DFT results

## LaCuOS (Cmme), under +0.5% of biaxial strain in the (110) plane
LAK results
calculated maximum bandgap in the neighbourhood of the Fermi energy: 2.146 eV
calculated electronic gap between occupied and empty levels: 2.146 eV
experimental value: LaCuOS (1111): band gap 3.1 eV (p-type)

## 4H hexagonal Ag, (0001) facet, d_slab = 16.9 Å
PBE results
E_surf: 0.73 J/m2
experimental value: Ag (Fm-3m): mean surface energy 1.12 J/m² (at the melting point)

## CdMg2O4Zn (#6), Fe substitutional on Zn (Fe_Zn), 1 in every 4, with -1% equibiaxial strain parallel to (001) in the ordered crystal's frame
PBEsol results
remark: doubtful: the moment doesn't fit the electron count, so bands are partly filled on this k-mesh
M_tot per cell: 4.4 μB
highest spin moment of any atom: 3.691 μB

## zincospiroffite (O8Te3Zn2), (001) facet, d_slab = 5.8 Å
HSE06@PBE results
electron affinity (EA): 2.18 eV